Calculated properties

[DFT-PBE] ordered LiTa0.5Nb0.5O3 in R3, No. 146, substitutional lead on the lithium site (site 1 of 2), 1 in 8: net spin moment of the cell = 1 μB, largest spin moment on one atom = 0.218 μB
[SCAN] Al6PAs3Sb2 in Pmm2, No. 25, neutral antimony vacancy (site 1 of 2), 24-atom cell (remark: doubtful): net spin moment of the cell = 0.990 μB
[DFT-r2SCAN] In2GaSbAs2 in P3m1, Si substituting for Ga (next to 3 As and 1 Sb), 1 in 6 (remark: doubtful: the moment doesn't fit the electron count, so bands are partly filled on this k-mesh): net spin moment of the cell = 0.556 μB, largest spin moment on one atom = 0.045 μB
[DFT-PBEsol] HfCoNiSi2 in I-4m2, No. 119, neutral antisite silicon on the cobalt sublattice, 25-atom cell (remark: doubtful): net spin moment of the cell = 1.106 μB
[DFT-PBEsol] PtPd2 in P-3m1, No. 164, substitutional cobalt on the platinum site, 1 in 9: net spin moment of the cell = 5.054 μB, largest spin moment on one atom = 2.126 μB
[r2SCAN+rVV10] In3AlNP3 in Amm2, No. 38, neutral indium vacancy (next to 2 N and 2 P), 32-atom cell (remark: doubtful: the moment doesn't fit the electron count, so bands are partly filled on this k-mesh): net spin moment of the cell = 1.706 μB, largest spin moment on one atom = 0.663 μB
[PBE+D3] CsBa2PI2 in P-6m2, No. 187, substitutional tellurium on the iodine site, 1 in 8 (remark: doubtful): net spin moment of the cell = 0.013 μB, largest spin moment on one atom = 0.005 μB
[DFT-PBEsol] LiGaSiO4 in C2/m, No. 12, neutral lithium vacancy, 28-atom cell: net spin moment of the cell = 0.901 μB, largest spin moment on one atom = 0.122 μB
[DFT (LDA)] tetragonal sodium tetrahydroborate in P42/nmc, No. 137, neutral sodium vacancy, 24-atom cell: net spin moment of the cell = 1 μB, largest spin moment on one atom = 0.206 μB
[DFT-PBEsol] ordered Zr0.25Ti0.75O2 in Cmmm, No. 65, neutral titanium vacancy (site 2 of 2), 24-atom cell: net spin moment of the cell = 3.97 μB, largest spin moment on one atom = 0.466 μB
[DFT (LDA)] HfTiO4 in P-421m, V substituting for Ti, 1 in 4: net spin moment of the cell = 1 μB, largest spin moment on one atom = 0.828 μB
[r2SCAN+D3(BJ)] ScTaS6 in Pm, No. 6, neutral sulfur vacancy (site 6 of 6), 32-atom cell (remark: doubtful: the moment doesn't fit the electron count, so bands are partly filled on this k-mesh): net spin moment of the cell = 1.777 μB, largest spin moment on one atom = 0.231 μB
[DFT-PBEsol] ordered Cd0.5Zn0.5S in P3m1, No. 156, substitutional nitrogen on the sulfur site (next to 3 Cd and 1 Zn), 25% N (remark: doubtful: the moment doesn't fit the electron count, so bands are partly filled on this k-mesh): net spin moment of the cell = 0.695 μB, largest spin moment on one atom = 0.370 μB
[DFT-PBEsol] Ba2SrWO6 in R-3, No. 148, neutral barium vacancy, 30-atom cell: net spin moment of the cell = 1.994 μB, largest spin moment on one atom = 0.266 μB
[HSE03] Sn2SiGe3 in P3m1, No. 156, substitutional indium on the tin site (next to 4 Sn), 1 in 12 (remark: doubtful): net spin moment of the cell = 0.492 μB, largest spin moment on one atom = 0.025 μB
[DFT-PBEsol] SrInAs in P3m1, No. 156, substitutional sodium on the strontium site, 16.7% Na (remark: doubtful): net spin moment of the cell = 0.184 μB, largest spin moment on one atom = 0.010 μB
[AM05] GaTeCl, Si substituting for Ga in a sheet, 1 in 12: net spin moment of the cell = 1 μB, largest spin moment on one atom = 0.251 μB
[revTPSS] Zn2SSe in P-4m2, neutral Zn-on-S antisite, 32-atom cell (remark: doubtful): net spin moment of the cell = 1.997 μB
[DFT-PBE] ordered PtS0.25Se1.75, substitutional iron on the platinum site (site 1 of 3) in a sheet, 1 in 8: net spin moment of the cell = 2 μB, largest spin moment on one atom = 1.845 μB
[DFT-PBE] YScAlN3 in P3m1, No. 156, neutral aluminum vacancy, 24-atom cell (remark: doubtful: the moment doesn't fit the electron count, so bands are partly filled on this k-mesh): net spin moment of the cell = 0.769 μB, largest spin moment on one atom = 0.117 μB
[PBE+D3(BJ)] carbon (C), substitutional nitrogen dopant in a sheet, 1 in 32 (remark: doubtful: the moment doesn't fit the electron count, so bands are partly filled on this k-mesh): net spin moment of the cell = 0.554 μB, largest spin moment on one atom = 0.070 μB
[DFT-PBEsol] ordered Ge0.5Si2.5N4 in I-4, No. 82, neutral nitrogen vacancy (next to 1 Ge and 2 Si), 28-atom cell: net spin moment of the cell = 1 μB, largest spin moment on one atom = 0.316 μB
[DFT-PBE] CoFe in R-3m, neutral Fe vacancy, 32-atom cell (remark: doubtful): net spin moment of the cell = 65.29 μB
[DFT-PBE] ordered PbHf0.5Ti0.5O3 in I4mm, No. 107, substitutional copper on the lead site, 1 in 8: net spin moment of the cell = 1 μB, largest spin moment on one atom = 0.548 μB
[DFT-PBEsol] Ge2N2O in Cmc21, No. 36, substitutional hydrogen on the oxygen site, 16.7% H: net spin moment of the cell = 0.989 μB, largest spin moment on one atom = 0.203 μB
[DFT-PBE] ordered In0.75Al0.25N in P3m1, No. 156, neutral nitrogen self-interstitial, 32-atom cell: net spin moment of the cell = 1.062 μB, largest spin moment on one atom = 0.206 μB
[DFT (LDA)] trisodium oxybromide (Na3OBr) in Pm-3m, No. 221, substitutional sulfur on the bromine site, 25% S: net spin moment of the cell = 1 μB, largest spin moment on one atom = 0.183 μB
[DFT (LDA)] Ge7Si5 in P3m1, No. 156, substitutional phosphorus on the silicon site (site 5 of 5), 5% P (remark: doubtful: the moment doesn't fit the electron count, so bands are partly filled on this k-mesh): net spin moment of the cell = 0.560 μB, largest spin moment on one atom = 0.064 μB
[DFT-PBEsol] MgZnGe2O6 in R3, neutral Zn-on-Ge antisite (site 1 of 2), 40-atom cell: net spin moment of the cell = 2 μB, largest spin moment on one atom = 0.192 μB
[DFT (LDA)] rutile-type zirconium dioxide in P42/mnm, No. 136, substitutional fluorine on the oxygen site, under +1% of biaxial strain in the (001) plane, 25% F (remark: doubtful: the moment doesn't fit the electron count, so bands are partly filled on this k-mesh): net spin moment of the cell = 0.826 μB, largest spin moment on one atom = 0.590 μB
[WC] VMoCo2Si2 in P-4m2, No. 115, neutral antisite cobalt on the vanadium sublattice, 24-atom cell: net spin moment of the cell = 2.604 μB, largest spin moment on one atom = 1.780 μB
[r2SCAN+D3(BJ)] ordered GaP0.2As0.8 in Cm, No. 8, neutral arsenic vacancy (site 4 of 4), 30-atom cell (remark: doubtful): net spin moment of the cell = 0.323 μB, largest spin moment on one atom = 0.040 μB